According to LDA, Ba1 Ge2 Se8 Sr3 [Pm] has a hole mass (harmonic mean over directions) of 0.417 m_e. According to PBEsol+U, Cd3 Se4 Zn1 [Cm] has a hole mass (harmonic mean over directions) of 0.203 m_e. According to GGA-PBEsol, Cd1 Hg1 Mg1 S3 [P3m1] has a hole mass (harmonic mean over directions) of 0.255 m_e, a shear modulus (Hill average) of 16.92 GPa, a Young's modulus (Hill average) of 46.37 GPa, an elastic constant C11 of 89.32 GPa and an elastic constant C12 of 49.28 GPa. At the rVV10 level, Br3 I1 O1 Rb1 Ta1 [P1] (remark: doubtful) shows a hole mass (harmonic mean over directions) of 1.045 m_e. At the rVV10 level, H2 S3 Se1 Y2 [Pm] shows a hole mass (harmonic mean over directions) of 0.578 m_e, a shear modulus (Hill average) of 16.16 GPa, a Young's modulus (Hill average) of 41.09 GPa, a highest zone-centre vibration of the computed cell of 2534 cm⁻¹, an energy of mixing from YHSe2 and YHS2 in the Pmn21 structure of 5.242 meV/atom and a Poisson's ratio (Hill average) of 0.271. According to GGA-PBEsol, Br1 Ca1 I2 K1 [P1] (remark: doubtful) has a hole mass (harmonic mean over directions) of 1.314 m_e. According to GGA-PBEsol, Cs2 Li1 Sb1 [F-43m] has a hole mass (harmonic mean over directions) of 0.710 m_e. According to mBEEF, Cs1 H2 Li1 [R3m] (remark: doubtful) has a hole mass (harmonic mean over directions) of 1.260 m_e. At the EV93 level, Ac1 As1 N3 P1 Zn2 [Cm] (remark: doubtful) shows a hole mass (harmonic mean over directions) of 0.395 m_e. At the r²SCAN level, Hg1 Pb4 S1 Te4 [R3m] shows a hole mass (harmonic mean over directions) of 0.496 m_e. At the HISS level, Pb2ClF5 [I4mm] shows a hole mass (harmonic mean over directions) of 0.736 m_e. At the GGA-PBEsol level, Bi1 Cu1 Sr1 Te3 [P2₁/m] (remark: doubtful) shows a hole mass (harmonic mean over directions) of 0.700 m_e. At the WC level, Ge1 Te4 Zn2 [I-4] shows a hole mass (harmonic mean over directions) of 0.152 m_e. At the GGA-PBEsol level, Al1 O6 Pb1 Sr1 Ta1 [F-43m] (remark: doubtful) shows a hole mass (harmonic mean over directions) of 0.945 m_e. At the r²SCAN level, Hf1 Li2 Na2 Te4 [C222] (remark: doubtful) shows a hole mass (harmonic mean over directions) of 2.702 m_e. According to GGA-PBEsol, LiNa2CuO2 [I4/mmm] (remark: doubtful) has a hole mass (harmonic mean over directions) of 2.572 m_e.